Calculated properties

Calculations on C$_{4}$Cl$_{3}$CoO$_{4}$Si (space group R3, #146) with GLLB-SC yield a calculated E$_{g}$ (direct) of 5.940 eV. With r2SCAN, we obtain for Pd$_{8}$Ga$_{6}$SnGe (space group R3, #146) (+1% (0001) biaxial strain, out-of-plane dimension fixed) a calculated E$_{gap}$ of 0.00 eV.